Formula & System & Method & Total IAO charge of the explicit outer hydration shell [e] \\
\hline
[Ba(C$_{4}$H$_{4}$O$_{6}$)(H$_{2}$O)$_{6}$] species in an aqueous medium & tricapped trigonal prismatic, singlet, ligand bound by 2 alcohol OH and 1 carboxyl O, protonated at coordinated alcohol O ×2; ligand, in any protonation state: L-tartrate & ωB97M-V/SMD//B3LYP-D4 with 12 explicit outer waters & -0.02 \\
[V(C$_{2}$O$_{4}$)(H$_{2}$O)$_{4}$]⁺(aq) & octahedral, triplet, ligand bound by 2 carboxyl O; ligand, in any protonation state: oxalate & ωB97M-V/SMD//B3LYP-D4 with 12 explicit outer waters & 0.49 \\